{"compound": "Li3Fr2I2Br3", "space_group": "C2/m, no. 12", "method": "DFT (r2SCAN)", "remark": "doubtful: the cell and its end members may not have kept one structure", "mixing enthalpy with respect to C2/m Fr2Li3I5 and C2/m Fr2Li3Br5 [meV/atom]": 2.461}